Computed values

r2SCAN+rVV10 run on rubidium uranium plutonium selenide Rb₄U₃PuSe₈ in R-3m, rhombohedral finished: states at the Fermi level per eV per atom of its element (U 6d) = 0.066, states at the Fermi level per eV per atom of its element (U 5f) = 0.35, states at the Fermi level per eV per atom of its element (Pu 6d) = 0.050, states at the Fermi level per eV per atom of its element (Pu 5f) = 1.53, states at the Fermi level per eV per atom of its element (Se 4p) = 0.019